First-principles data

Calculations on CaAg$_{2}$TiO$_{4}$ (No. 15) with DFT-HSE06 yield a heat of formation of -2.04 eV/atom.
Calculations on MgAuGa2 (P63mc) (no spin) with DFT-r2SCAN yield a heat of formation of -0.18 eV/atom.
Calculations on NaCrTiO$_{4}$ (No. 59) (ion: Na, by: vacancy, directions: 1) with a learned potential (on structures that it relaxed and DFT didn't) yield a Na vacancy migration barrier along the lowest-energy path (machine-learning potential) of 0.11 eV.
With r²SCAN+rVV10, we obtain for Ba$_{3}$Ni$_{2}$C$_{6}$ (No. 166) a calculated E$_{g}$ of 0.00 eV.
With DFT-r2SCAN, we obtain for the MgAl$_{2}$SnN$_{4}$ (110) surface (No. 7) (remark: may be polar) a surface energy σ of 2.12 J/m².
Calculations on Ti$_{2}$SnO$_{6}$ (No. 60) with DFT-HSE06 yield a net magnetization of 0.00 μ_B/atom.
Calculations on Ga$_{3}$O$_{4}$F (No. 147) with DFT-HSE06 yield a calculated E$_{g}$ of 4.82 eV.
Calculations on the Mn$_{4}$ScN$_{5}$ (01$\bar{1}$3) surface (No. 156) with DFT-r2SCAN yield a surface energy σ of 1.24 J/m².
With DFT-r2SCAN, we obtain for Y2ZnF8 (P21/c) a net magnetization of 0.00 μ_B/atom.
Calculations on Rb2NaFeF6 (Fm-3m) with r²SCAN+U yield a compression modulus of 48 GPa.
With DFT-r2SCAN, we obtain for dirhodium trioxide (No. 167) a compression modulus of 251 GPa.
With DFT-r2SCAN, we obtain for TiFe$_{2}$Ni$_{8}$Ga$_{4}$Ge (No. 123) a heat of formation of -0.32 eV/atom.
With r²SCAN+rVV10, we obtain for BaSrC3 (P-1) a cell volume per atom of 18.7 A^3/atom.
With DD-RSH-CAM, we obtain for AlP (P63) a calculated E$_{g}$^dir − E$_{g}$ (DD-RSH-CAM) of 0.28 eV.
Calculations on TiGe$_{2}$O$_{6}$ (No. 136) with an optimally tuned hybrid (PBE-based, with a spin-orbit correction) yield a calculated optimally tuned hybrid-functional separation between the lowest direct gap and the fundamental gap of 0.00 eV.
Calculations on magnesium diarsenate (No. 4) with DFT-r2SCAN yield a net magnetization of 0.00 μ_B/atom.